SevenNet-0 (machine-learned potential) predicts that Hf2ZrCN2 (I4mm) (remark: without LO-TO splitting) has a top zone-centre optical mode of 585 cm-1. DFT-PBE gives tetragonal In₅AsSb₄ (I4̄m2) (remark: without LO-TO splitting) a top zone-centre optical mode of 186 cm-1. DFT-PBEsol predicts that monoclinic TaNb₄Ru₅ (C2/m) (remark: without LO-TO splitting) has a top zone-centre optical mode of 247 cm-1. DFT-PBE predicts that hexagonal Al₄P₂S₃ (P6̄m2) (remark: without LO-TO splitting) has a top zone-centre optical mode of 406 cm-1. PET-OMat-S (machine-learned potential) predicts that AuCu4Al5 (Cm) (remark: without LO-TO splitting) has a top zone-centre optical mode of 354 cm-1. DFT-PBEsol predicts that tetragonal InGa₂Sb₃ (I4̄m2) (remark: without LO-TO splitting) has a top zone-centre optical mode of 209 cm-1. SevenNet-l3i5 (machine-learned potential) predicts that tetragonal Cs₅Sr₂Sb₃ (I4/mmm) (remark: without LO-TO splitting) has a top zone-centre optical mode of 102 cm-1. DFT-PBE predicts that monoclinic BaCa₅ (C2/m) (remark: without LO-TO splitting) has a top zone-centre optical mode of 140 cm-1.